- adsorbate-free TiN(100) paired with non-crystalline SiO$_{2}$ bearing 4.1 OH per square nanometre, initial uptake of MoOF4 after the inhibitor (dimethylamino)trimethylsilane (100 Pa; a full layer wherever it stays), precursor gas at 10 Pa: transition-state theory on r²SCAN+rVV10 (no better than guessing on published processes) (remark: this method missed its lab check on sticking probabilities; first steps on ideal surfaces, not a film's selectivity; one patch of a glass that a learned potential made; the slab has a lower form; this approach missed its lab check on selectivity) log10(rate on TiN(100) / rate on SiO$_{2}$) at 250 °C 11.2